When an In vacancy in the interfacial region of pseudomorphic In0.5Ga0.5As on InP(001) (distance from interface 1 into InP = 6.7 Å, 4 bonds to P) is calculated with HISS (remark: one site in one model; a metastable level in HSE06; the same calculation in HSE06 missed its lab check), the (-2/-3) charge transition level above the VBM of In0.5Ga0.5As is 0.75 eV. We ran TASK on gallium on the arsenic site near the interface of Al2O3 on cation-terminated In0.5Ga0.5As(001) (Al2O3 on the lower cation-terminated (001) side of In0.5Ga0.5As, interface 2, site 4.7 Å into the In0.5Ga0.5As with a coordination shell of 2 Ga and 2 In) (remark: one site in one model; one charge is only metastable; not converged with the cell's size; the same calculation in HSE06 missed its lab check) and found that its (+2/+1) charge transition level above the VBM of In0.5Ga0.5As is -0.51 eV and its (+1/0) charge transition level above the VBM of In0.5Ga0.5As is -0.12 eV. We ran r2SCAN meta-GGA on an As vacancy in the interfacial region of pseudomorphic In0.5Al0.5As on In0.5Ga0.5As(001) (in the In0.5Al0.5As, 2.2 Å away from interface 1, site bonded to 2 aluminum and 2 indium atoms) (remark: one site in one model; one charge is only metastable; the defect moves or rebonds away from this site; not converged with the cell's size; the same calculation in HSE06 missed its lab check) and found that its (-1/-3) charge transition level above the VBM of In0.5Ga0.5As is 0.94 eV.